Computed values

crystal, symmetry, theory, minimum vertical QP gap in eigenvalue-only self-consistent GW with fixed W (evGW0) [eV]
Y2MgO4, Fd-3m, evGW0 from r2SCAN, 6.68